DFT results

- hydroxylated α-Al2O3(0001), with 15.3 bridging OH per nm², surface Al atom (bonded to 5 O; 1.4 Å below the adsorbate-free surface's top heavy atom) beside intact adsorbed BCl3, coverage 0.73 per nm²: PBEsol ΔSCF on r²SCAN+rVV10 geometries (remark: its lab check passed, but had no case like this; its calibration, in a metal, may not carry over; a bond of the surface opens) Al 2p3/2 core-level binding energy (CLBE, from the surface's pre-adsorption vacuum level, aligned to one measured peak) 77.76 eV